Computed values

orthorhombic V4Nb2MoWTe16 in Amm2 by rVV10 => net magnetization 0.2 μB/atom
monoclinic lithium iridium oxide (Li5IrO4) in C2/m by PBEsol => net magnetization 0.2 μB/atom